Relaxed structures from a DFT study of Sn on In's site next to a vacancy of P in InP (F-43m)

They can include metastable forms and reference structures, such as a clean host or a free molecule. Learned potentials proposed many of the starting structures, and made any amorphous part.

A periodic cell (In127P127Sn, charge +2), relaxed in r2SCAN:
255
Lattice="-11.8135 11.8135 11.8135 11.8135 -11.8135 11.8135 11.8135 11.8135 -11.8135" pbc="T T T"
In 11.81 8.858 -8.86
In 8.865 11.813 -8.86
P 7.385 7.379 -7.381
P 10.337 10.334 -7.382
P 7.39 13.288 -7.378
In 8.858 8.86 -5.908
In 14.762 8.855 -5.903
In 5.915 11.81 -5.905
In 11.81 11.812 -5.905
P 13.29 4.43 -4.431
P 10.346 7.383 -4.431
P 16.241 7.381 -4.429
P 7.385 10.333 -4.427
P 4.437 13.278 -4.419
In 17.729 2.953 -2.952
In 8.846 5.928 -2.976
In 14.767 5.906 -2.954
In 5.899 8.863 -2.957
In 11.814 8.869 -2.953
In 8.859 11.818 -2.956
In 5.911 14.77 -2.945
In 2.957 17.723 -2.945
P 13.291 1.503 -1.479
P 19.203 1.477 -1.479
P 4.424 4.427 -1.475
P 10.364 4.431 -1.478
P 16.243 4.43 -1.477
P 7.382 7.383 -1.474
P 13.29 7.383 -1.477
P 4.424 10.335 -1.48
P 10.338 10.342 -1.479
P 1.475 13.289 -1.473
P 7.382 13.287 -1.476
P 4.43 16.244 -1.473
P 1.478 19.196 -1.473
In 8.605 3.167 -0.216
In 5.897 -0.03 0.046
In 23.623 -0.002 0.001
In 14.811 2.942 0.011
In 2.941 2.951 0.001
In 5.871 5.934 -0.009
In 11.802 5.951 0.011
In 2.944 8.863 -0.004
In 8.849 8.883 -0.009
In -0.002 11.811 0.003
In 5.899 11.816 -0.003
In 2.952 14.768 0.003
In 8.858 14.763 0.002
In 0.001 17.719 0.003
In 5.903 17.719 0.007
In 2.952 20.67 0.007
P 13.291 4.43 1.449
P 13.31 -1.508 1.522
P 7.45 -1.41 1.548
P 4.42 1.473 1.479
P 16.275 1.475 1.477
P 1.472 4.428 1.477
P 7.353 4.448 1.522
P -1.477 7.381 1.475
P 4.419 7.39 1.487
P 10.335 7.414 1.477
P 1.475 10.335 1.478
P 7.377 10.343 1.478
P -1.476 13.291 1.477
P 4.428 13.29 1.476
P 7.38 16.238 1.476
P 1.485 16.252 1.478
P -1.476 19.195 1.476
P 1.472 22.147 1.476
Sn 9.118 0.259 2.695
In 14.815 0.007 2.946
In 8.867 5.954 2.945
In 0.003 8.852 2.949
In 2.955 11.812 2.948
In 0.004 14.771 2.947
In 11.767 -2.963 2.981
In 17.728 -2.956 2.955
In 5.928 -2.933 2.978
In 2.938 -0.005 2.957
In 5.897 2.906 2.982
In -0.004 2.95 2.954
In 17.744 2.961 2.964
In -2.949 5.908 2.954
In 2.952 5.893 2.955
In 14.788 5.927 2.966
In 5.905 8.868 2.955
In 11.821 8.883 2.964
In 8.86 11.817 2.953
In 5.904 14.763 2.954
In 2.966 17.733 2.951
In 12.029 3.167 3.208
P 13.276 -4.423 4.431
P 4.421 -1.477 4.43
P 16.246 -1.483 4.435
P 10.265 -1.41 4.363
P 7.45 1.405 4.363
P 1.472 1.476 4.432
P -1.479 4.428 4.43
P 4.438 4.416 4.431
P 16.244 4.425 4.431
P 1.479 7.376 4.43
P 7.378 7.385 4.435
P 13.286 7.383 4.431
P -1.479 10.33 4.423
P 4.427 10.338 4.433
P 10.335 10.343 4.436
P 1.478 13.29 4.424
P 7.381 13.29 4.432
P -1.476 16.245 4.423
P 4.43 16.244 4.428
P 1.478 19.196 4.428
P 13.309 1.43 4.46
P 10.291 4.448 4.459
In 11.805 -5.908 5.91
In 17.713 -5.904 5.902
In 14.759 -2.956 5.909
In 8.835 -2.933 5.885
In 5.927 -0.026 5.886
In 11.767 -0.03 5.916
In 2.952 2.945 5.91
In 8.831 2.906 5.916
In -2.95 2.956 5.914
In 14.795 2.961 5.942
In -5.903 5.909 5.914
In 0.003 5.897 5.902
In 5.904 5.899 5.909
In 11.822 5.934 5.941
In -2.956 8.858 5.898
In 2.957 8.852 5.902
In 8.858 8.868 5.908
In 0.008 11.802 5.882
In 5.908 11.811 5.905
In -2.965 14.774 5.882
In 2.952 14.767 5.897
In 8.859 14.763 5.908
In 0 17.718 5.897
In 5.903 17.715 5.91
P 7.384 -7.383 7.383
P 13.286 -7.383 7.383
P 10.33 -4.407 7.359
P 16.239 -4.431 7.383
P 1.478 -1.476 7.383
P 7.383 -1.477 7.391
P 13.277 -1.479 7.375
P -1.476 1.476 7.385
P 4.453 1.469 7.36
P 10.333 1.473 7.393
P -4.431 4.432 7.389
P 1.478 4.425 7.383
P 7.381 4.416 7.375
P 13.288 4.427 7.389
P -7.383 7.383 7.387
P -1.488 7.372 7.375
P 4.43 7.379 7.383
P 10.325 7.39 7.394
P -4.436 10.33 7.38
P 1.473 10.334 7.382
P 7.38 10.338 7.386
P -1.478 13.288 7.351
P 4.431 13.299 7.382
P -4.432 16.239 7.382
In 8.862 -5.895 8.847
In 2.966 0.001 8.847
In 0.008 8.824 8.831
In -2.946 11.82 8.811
In 2.975 11.799 8.837
In -5.942 14.774 8.831
In -0.012 14.755 8.815
In 11.81 -8.859 8.86
In 14.758 -5.904 8.856
In 5.903 -2.958 8.865
In 11.806 -2.958 8.861
In 8.856 -0.005 8.875
In 14.753 -0.003 8.861
In 0.001 2.95 8.86
In 5.903 2.945 8.861
In 11.812 2.951 8.872
In -2.956 5.905 8.873
In 2.957 5.897 8.856
In 8.858 5.893 8.861
In -5.909 8.857 8.867
In 5.91 8.852 8.856
In 11.817 8.863 8.869
In -8.862 11.81 8.873
In 8.864 11.812 8.858
P 13.286 -10.338 10.338
P 10.334 -7.375 10.328
P 7.384 -4.431 10.335
P 13.286 -4.431 10.335
P 4.43 -1.476 10.335
P 10.337 -1.48 10.341
P 1.485 1.474 10.328
P 7.38 1.476 10.341
P -1.478 4.425 10.338
P 4.43 4.425 10.335
P 10.336 4.428 10.341
P -4.432 7.391 10.35
P 1.474 7.377 10.338
P 7.382 7.377 10.334
P -7.376 10.334 10.35
P -1.523 10.306 10.317
P 4.43 10.334 10.34
P 10.334 10.335 10.338
P -4.461 13.243 10.317
In 0.217 11.556 11.595
In 8.866 -8.857 11.809
In 5.916 -5.909 11.812
In 11.81 -5.908 11.812
In 8.859 -2.956 11.816
In 2.952 -2.945 11.812
In 0.004 0.005 11.809
In 5.905 -0.002 11.816
In 2.952 2.95 11.812
In 8.858 2.95 11.817
In -0.002 5.894 11.815
In 5.91 5.897 11.809
In 2.982 8.824 11.804
In 8.863 8.852 11.81
In 5.93 11.802 11.805
In -2.982 8.85 11.86
P 10.335 -10.336 13.288
P 7.389 -7.382 13.289
P 4.43 -4.43 13.281
P 1.478 -1.471 13.289
P 7.381 -1.48 13.29
P -1.476 1.475 13.288
P 4.428 1.476 13.289
P 1.475 4.425 13.291
P 7.383 4.428 13.292
P -7.36 7.407 13.297
P -1.48 7.373 13.293
P 4.437 7.372 13.301
P 7.39 10.33 13.292
In 5.907 -2.953 14.768
In 2.955 0.004 14.767
In 8.86 -0.001 14.762
In -0.002 2.949 14.768
In 5.899 2.956 14.763
In -2.958 5.891 14.77
In 2.94 5.905 14.769
In 8.859 5.908 14.762
P 7.38 -4.434 16.241
P 4.426 -1.481 16.241
P 1.475 1.474 16.244
P 7.377 1.474 16.236
P -1.477 4.425 16.246
P 4.423 4.432 16.244
P -4.43 7.374 16.243
In 2.956 -2.951 17.727
In 0.003 0.003 17.727
In 5.905 -0.003 17.711
In 2.944 2.957 17.716
P 1.479 -1.478 19.203
P -1.477 1.477 19.198
P 4.418 1.465 19.189

A periodic cell (In127P127Sn, charge +2), relaxed in HSE06:
255
Lattice="-11.8044 11.8044 11.8044 11.8044 -11.8044 11.8044 11.8044 11.8044 -11.8044" pbc="T T T"
In 8.617 11.532 -8.617
P 10.373 10.297 -7.355
P 7.371 13.308 -7.372
In 8.844 8.815 -5.87
In 5.875 11.792 -5.875
P 7.375 4.424 -4.426
P 13.28 4.43 -4.432
P 4.425 7.374 -4.425
P 10.339 7.366 -4.416
P 7.38 10.327 -4.425
P 4.422 13.29 -4.423
In 2.952 5.895 -2.952
In 14.75 5.907 -2.958
In 2.954 17.702 -2.954
In 8.848 5.893 -2.945
In 5.897 8.846 -2.946
In 11.806 8.853 -2.942
In 2.947 11.803 -2.947
In 8.844 11.794 -2.926
In 5.902 14.757 -2.941
P 7.381 1.477 -1.477
P 4.418 4.414 -1.476
P 10.33 4.425 -1.475
P 16.229 4.424 -1.477
P 1.48 7.381 -1.48
P 7.374 7.372 -1.475
P 13.282 7.376 -1.473
P 4.429 10.331 -1.478
P 10.33 10.324 -1.468
P 1.476 13.281 -1.476
P 7.375 13.282 -1.469
P 4.426 16.233 -1.474
P 1.475 19.175 -1.475
In 11.799 0.001 0.001
In 17.656 0.009 0.009
In 2.96 2.905 -0.028
In 8.855 2.95 0
In 14.73 2.961 -0.011
In 5.903 5.89 -0.001
In 11.799 5.905 0
In -0.009 5.952 0.009
In 8.849 8.847 0.004
In 2.952 8.863 -0.001
In -0.001 11.81 0.001
In 5.899 11.804 0.006
In 2.952 14.754 0
In 0.004 17.692 -0.004
Sn -0.249 0.249 0.249
P 1.508 4.45 1.431
P 7.381 -1.477 1.476
P 4.436 1.473 1.473
P 10.329 1.478 1.478
P 16.198 1.475 1.475
P 7.381 4.426 1.476
P 13.273 4.43 1.477
P -1.475 7.411 1.475
P 4.438 7.388 1.465
P 10.328 7.377 1.477
P 1.481 10.336 1.475
P 7.379 10.33 1.474
P -1.478 13.28 1.478
P 4.427 13.282 1.477
P 1.477 16.228 1.476
P -1.473 19.172 1.473
In 2.96 -0.028 2.904
In 8.855 0 2.949
In 17.66 2.94 2.94
In -2.94 5.949 2.94
In 11.804 8.852 2.949
In 8.855 11.804 2.949
In 0 14.753 2.949
In 5.902 14.758 2.949
In 2.953 17.707 2.944
In 0.027 20.648 2.904
In 14.73 -0.011 2.961
In 5.913 2.951 2.951
In 11.797 2.956 2.956
In 2.989 5.935 2.96
In 8.855 5.902 2.953
In 14.745 5.902 2.952
In 0.01 8.878 2.961
In 5.911 8.859 2.956
In -2.956 11.812 2.956
In 2.957 11.809 2.955
In -2.951 17.696 2.951
In 0.272 3.186 3.186
P 7.375 -4.426 4.423
P 13.279 -4.432 4.43
P 4.418 -1.476 4.414
P 10.33 -1.474 4.425
P 16.229 -1.477 4.424
P 1.507 1.431 4.45
P 7.381 1.476 4.426
P 13.273 1.477 4.429
P -1.503 4.433 4.432
P 4.432 4.426 4.426
P 10.33 4.435 4.435
P 16.23 4.428 4.427
P -4.428 7.379 4.427
P 1.477 7.379 4.424
P 7.381 7.379 4.429
P 13.278 7.378 4.429
P -1.477 10.336 4.429
P 4.432 10.329 4.43
P 10.328 10.327 4.423
P -4.435 13.279 4.435
P 1.474 13.279 4.425
P 7.378 13.28 4.424
P -1.476 16.228 4.426
P 4.426 16.233 4.423
P -4.426 19.177 4.426
P 1.476 19.191 4.414
In 2.952 -2.952 5.895
In 14.75 -2.958 5.907
In 8.849 -2.945 5.893
In 5.903 -0.001 5.89
In 11.799 0 5.905
In -2.94 2.94 5.948
In 2.989 2.96 5.935
In 8.855 2.954 5.902
In 14.745 2.953 5.902
In -5.903 5.903 5.903
In 0.012 5.929 5.929
In 5.91 5.907 5.907
In 11.802 5.914 5.914
In -2.953 8.864 5.902
In 2.958 8.859 5.907
In 8.86 8.851 5.902
In -5.914 11.807 5.914
In 0 11.81 5.905
In 5.914 11.803 5.902
In -2.954 14.753 5.902
In 2.945 14.76 5.893
In -5.907 17.698 5.907
In 0.001 17.706 5.89
In -0.009 0.009 5.952
P 4.425 -4.425 7.374
P 10.339 -4.416 7.366
P 1.48 -1.48 7.381
P 7.374 -1.475 7.372
P 13.282 -1.473 7.375
P -1.475 1.475 7.411
P 4.438 1.465 7.388
P 10.327 1.477 7.377
P -4.428 4.428 7.378
P 1.477 4.425 7.379
P 7.381 4.429 7.379
P 13.278 4.429 7.378
P -7.376 7.376 7.376
P -1.486 7.382 7.382
P 4.43 7.379 7.379
P 10.335 7.4 7.4
P -4.429 10.331 7.378
P 1.473 10.327 7.376
P 7.39 10.328 7.386
P -7.4 13.274 7.4
P -1.477 13.281 7.377
P 4.416 13.269 7.366
In 8.844 -5.87 8.815
In 5.897 -2.946 8.846
In 8.849 0.005 8.847
In 8.9 11.777 8.844
In -0.005 14.759 8.847
In 5.87 14.765 8.815
In 11.806 -2.942 8.852
In 2.952 -0.001 8.862
In 11.804 2.949 8.852
In 0.01 2.961 8.878
In 5.912 2.956 8.859
In -2.953 5.902 8.864
In 2.958 5.907 8.859
In 8.86 5.903 8.851
In -5.898 8.85 8.85
In 0.001 8.857 8.857
In 5.909 8.852 8.852
In 11.828 8.872 8.872
In -8.872 11.781 8.872
In -2.949 11.804 8.852
In 2.942 11.803 8.853
In -5.903 14.748 8.851
P 10.373 -7.354 10.297
P 7.38 -4.425 10.327
P 4.429 -1.478 10.331
P 10.33 -1.468 10.324
P 1.481 1.475 10.336
P 7.379 1.474 10.33
P -1.477 4.43 10.335
P 4.432 4.43 10.329
P 10.328 4.424 10.327
P -4.429 7.378 10.331
P 1.473 7.376 10.327
P 7.39 7.387 10.328
P -7.371 10.329 10.329
P -1.477 10.329 10.328
P 4.423 10.325 10.324
P 7.354 13.235 10.297
P 1.468 13.279 10.324
P 10.399 10.393 10.393
P -10.393 13.209 10.392
In 8.618 -8.618 11.532
In 5.875 -5.875 11.792
In 2.947 -2.947 11.803
In 8.844 -2.926 11.794
In -0.001 0.001 11.81
In 5.899 0.006 11.804
In 8.855 2.949 11.804
In -2.956 2.956 11.811
In 2.957 2.955 11.809
In -5.914 5.914 11.807
In 0 5.905 11.81
In 5.914 5.902 11.803
In 8.9 8.844 11.777
In -8.872 8.872 11.781
In -2.949 8.852 11.804
In 2.942 8.853 11.803
In -5.888 11.8 11.8
P 7.354 10.297 13.235
P -10.393 10.392 13.209
P 7.372 -7.372 13.308
P 4.423 -4.423 13.29
P 1.476 -1.476 13.281
P 7.375 -1.469 13.282
P -1.478 1.478 13.28
P 4.427 1.477 13.282
P -4.435 4.435 13.279
P 1.474 4.425 13.278
P 7.378 4.424 13.28
P -7.4 7.4 13.274
P -1.477 7.377 13.281
P 4.416 7.366 13.269
P 1.468 10.324 13.279
In -5.903 8.851 14.748
In 5.902 -2.941 14.757
In 2.952 0 14.754
In 0 2.949 14.753
In 5.902 2.949 14.758
In -2.954 5.902 14.753
In 2.945 5.893 14.76
In -0.005 8.847 14.759
In 5.87 8.816 14.765
P 4.426 -1.473 16.233
P 1.477 1.476 16.228
P -1.476 4.426 16.228
P 4.425 4.424 16.233
In 2.954 -2.954 17.702
In 0.004 -0.004 17.692
In 2.953 2.944 17.707
In -2.951 2.951 17.696
In -5.907 5.907 17.698
In 0.001 5.89 17.706
P 1.475 -1.475 19.175
P -1.473 1.473 19.172
P -4.426 4.426 19.177
P 1.476 4.414 19.191
In 0.027 2.904 20.648

A periodic cell (In127P127Sn), relaxed in HSE06:
255
Lattice="-11.8044 11.8044 11.8044 11.8044 -11.8044 11.8044 11.8044 11.8044 -11.8044" pbc="T T T"
In 11.805 8.855 -8.857
P 10.327 10.333 -7.385
In 5.906 5.896 -5.882
In 11.797 5.912 -5.899
In 8.846 8.865 -5.907
In 14.748 8.852 -5.9
In 8.846 14.754 -5.91
P 7.389 4.425 -4.399
P 13.282 4.436 -4.426
P 19.182 4.416 -4.416
P 10.326 7.398 -4.43
P 7.359 10.34 -4.438
P 10.325 13.281 -4.436
P 7.362 16.225 -4.437
In 11.777 2.991 -2.959
In 14.754 5.918 -2.951
In 11.799 8.886 -2.965
In 8.84 11.811 -2.961
In 5.85 14.746 -3
In 17.706 2.95 -2.939
In 2.972 5.894 -2.939
In 8.859 5.921 -2.944
In 5.898 8.859 -2.949
In 6.027 2.936 -2.818
P 1.49 1.475 -1.463
P 13.274 1.514 -1.471
P 19.178 1.475 -1.462
P 4.453 4.422 -1.454
P 16.23 4.436 -1.479
P 10.354 4.476 -1.475
P 7.378 7.391 -1.471
P 13.305 7.439 -1.501
P 4.409 10.341 -1.495
P 10.32 10.345 -1.479
P 7.346 13.288 -1.505
P 4.409 16.222 -1.492
P 1.485 19.186 -1.482
P 7.59 1.558 -1.253
In 5.984 0.016 0.03
In 17.701 -0.001 0.01
In 2.972 2.946 0.015
In 14.763 2.991 0.027
In 0.008 5.907 -0.002
In 5.94 5.886 0.016
In 11.845 5.963 -0.041
In 2.957 8.851 -0.005
In 8.857 8.862 0.006
In 5.89 11.808 -0.014
In 2.936 14.75 -0.01
In 8.838 14.742 -0.013
In 5.887 17.687 -0.007
In 9.271 2.994 0.348
P 13.278 4.476 1.449
P 13.275 -1.515 1.525
P -1.473 1.474 1.476
P 4.454 1.471 1.482
P 16.22 1.479 1.476
P 1.485 4.431 1.474
P 7.426 4.417 1.493
P -1.474 7.378 1.476
P 4.442 7.377 1.471
P 10.33 7.383 1.474
P 1.475 10.325 1.472
P 7.371 10.343 1.47
P 4.414 13.278 1.47
P 1.463 16.224 1.47
P 7.368 16.215 1.47
P 4.414 19.159 1.472
P 7.37 -1.514 1.55
In 11.456 2.994 2.532
Sn 9.087 0.07 2.717
In 2.964 0 2.942
In 20.653 0.002 2.948
In 0.005 2.956 2.945
In 2.973 5.896 2.949
In 14.747 5.921 2.945
In 5.891 8.873 2.949
In 11.797 8.862 2.946
In 2.938 11.809 2.95
In 5.891 14.746 2.95
In 2.936 17.694 2.949
In 11.751 -2.987 2.992
In 17.69 -2.939 2.958
In 14.705 0.062 2.968
In 5.957 2.927 2.956
In 17.697 2.959 2.951
In -2.954 5.911 2.957
In 8.825 5.94 2.979
In 0.003 8.849 2.952
In -2.949 11.807 2.954
In 8.851 11.808 2.952
In -0.013 14.758 2.952
P 13.057 1.558 4.214
P 19.169 -4.421 4.432
P 4.418 -1.486 4.428
P 10.253 -1.514 4.434
P 16.192 -1.454 4.41
P 7.451 1.376 4.352
P 1.484 1.48 4.415
P 19.171 1.475 4.421
P -1.478 4.426 4.423
P 4.456 4.412 4.416
P 10.31 4.418 4.378
P 16.203 4.425 4.414
P -4.433 7.383 4.439
P 1.484 7.371 4.424
P 7.36 7.42 4.443
P 13.274 7.391 4.426
P -1.477 10.324 4.431
P 4.412 10.34 4.432
P 10.333 10.343 4.433
P -4.422 13.28 4.437
P 1.461 13.279 4.43
P 7.372 13.28 4.432
P -1.482 16.238 4.43
P 4.416 16.22 4.426
P 1.472 19.181 4.425
In 11.774 0.016 5.82
In 8.847 2.927 5.847
In 14.621 2.936 5.776
In 8.825 -2.993 5.927
In 14.745 -2.946 5.902
In 0.002 0.011 5.887
In 5.934 -0.02 5.87
In 17.678 0.008 5.892
In 2.968 2.948 5.891
In 0.005 5.895 5.896
In 5.906 5.905 5.898
In 11.788 5.886 5.863
In 17.686 5.896 5.897
In -2.958 8.865 5.918
In 2.948 8.851 5.905
In 8.854 8.874 5.912
In -5.893 11.813 5.93
In -0.011 11.804 5.907
In 5.896 11.806 5.908
In 8.854 14.746 5.912
In -2.952 14.763 5.911
In 2.938 14.755 5.902
In 5.89 17.683 5.913
P 13.249 -1.452 7.333
P 10.322 1.471 7.35
P 16.15 1.496 7.299
P 7.387 4.412 7.348
P 13.296 -7.387 7.395
P 4.428 -4.425 7.375
P 10.331 -4.45 7.39
P 16.228 -4.421 7.378
P 1.478 -1.457 7.366
P 7.375 -1.486 7.385
P 4.453 1.468 7.351
P 1.482 4.419 7.369
P 13.258 4.422 7.35
P -7.379 7.383 7.38
P -1.487 7.362 7.375
P 4.424 7.376 7.38
P 10.333 7.377 7.361
P 1.463 10.325 7.389
P 7.371 10.34 7.391
P -4.41 10.35 7.416
P -1.476 13.283 7.387
P 4.418 13.286 7.385
P -7.3 13.301 7.458
In 11.806 -2.945 8.835
In 2.967 0.009 8.836
In 8.861 0 8.84
In 14.733 0.006 8.82
In 0.003 2.944 8.843
In 5.913 2.948 8.835
In 11.789 2.946 8.832
In 2.954 5.892 8.849
In 8.855 5.896 8.83
In 14.743 5.894 8.832
In -0.003 8.82 8.843
In 11.809 8.851 8.846
In 2.955 11.8 8.849
In 11.814 -8.859 8.868
In 8.854 -5.915 8.867
In 5.899 -2.952 8.86
In -2.964 5.886 8.855
In -5.903 8.859 8.862
In 5.899 8.851 8.856
In -8.821 11.81 8.875
In 8.854 11.809 8.865
In -2.969 11.866 8.903
P 10.333 -7.385 10.341
P 7.378 -4.428 10.332
P 13.285 -4.423 10.319
P 4.438 -1.457 10.326
P 10.331 -1.478 10.322
P 1.484 1.476 10.32
P 7.389 1.48 10.319
P 13.267 1.475 10.314
P -1.479 4.413 10.322
P 4.434 4.419 10.321
P 10.329 4.431 10.318
P -4.435 7.365 10.331
P 1.47 7.361 10.334
P 7.379 7.371 10.32
P -1.526 10.289 10.332
P 4.415 10.325 10.34
P 10.331 10.325 10.329
P -7.334 10.352 10.359
In 0.19 11.578 11.613
In 8.852 -8.851 11.816
In 5.898 -5.892 11.811
In 2.965 -2.919 11.808
In 8.856 -2.95 11.803
In 0.003 0.006 11.8
In 5.917 0.011 11.802
In 11.803 -0.003 11.799
In 2.96 2.944 11.801
In 8.858 2.956 11.799
In -0.004 5.876 11.807
In 5.908 5.895 11.799
In 11.805 5.907 11.796
In 2.96 8.82 11.807
In 8.852 8.849 11.8
In -8.836 8.859 11.802
In -11.799 11.802 11.804
In -2.993 8.817 11.857
P 7.373 -7.371 13.285
P 4.429 -4.407 13.282
P 1.478 -1.459 13.288
P 7.384 -1.471 13.281
P -1.476 1.479 13.279
P 4.435 1.476 13.283
P 10.327 1.474 13.277
P 1.481 4.413 13.283
P 7.381 4.426 13.281
P -1.483 7.342 13.286
P 4.429 7.362 13.291
P 10.328 7.378 13.278
P -10.322 10.326 13.277
P 7.373 10.324 13.28
In 5.906 -2.939 14.762
In 2.96 0.006 14.768
In 0.012 2.938 14.77
In 5.909 2.95 14.762
In -2.961 5.87 14.765
In 2.949 5.886 14.768
In 8.847 5.911 14.758
In -5.928 8.811 14.782
P 4.437 -1.464 16.249
P -1.47 4.411 16.24
P 4.436 4.421 16.245
P -4.438 7.339 16.242
P 1.473 7.365 16.238
P 1.505 1.484 16.262
In 2.949 -2.945 17.71
In 0.013 0.004 17.718
In 0.006 5.883 17.721
In 2.999 2.941 17.758
P 1.494 -1.463 19.199
P -1.47 1.474 19.194
